Crystal & Space group & Case & Method & Atomic volume [Å³/atom] \\
\hline
LiBiO$_{3}$ & R3c, no. 161 & - & LDA & 11.4 \\
rhombohedral double perovskite Ba$_{2}$BiTaO$_{6}$ & - & +1% biaxial strain in the (0001) plane & MACE-MPA-0 (machine-learned potential) & 16.5 \\